Au2Nb3(001) surface (space group I4/mmm), 15.1 Å film by LDA (remark: doubtful: the k-mesh, or the interpolation on it, may be too coarse) → D(E) averaged from about 0.2 eV below to about 0.2 eV above E_F 0.783 states/eV per atom
GaInSe2 (space group P63mc) by PET-OMat-S+D3(BJ) (machine-learned potential) → bulk modulus K 30 GPa
Bi2Nb3Ti3(10-10) surface (space group R32), 6.5 Å film by r²SCAN → D(E) averaged from about 0.2 eV below to about 0.2 eV above E_F 0.814 states/eV per atom
ZrHfP2ICl, 2D slab by GGA-PBEsol → EA 4.5 eV